Simulation summary

* RbPuGeSe₃ (#11): HSE06 theoretical band-gap energy 1.24 eV
* YbCdP₂O₇ (#2): HSE06 theoretical band-gap energy 1.06 eV
* Fe₅Pt₆Cu (#65): r²SCAN theoretical band-gap energy 0.00 eV
* FeGa₃ (#136): HSE06 theoretical band-gap energy 0.97 eV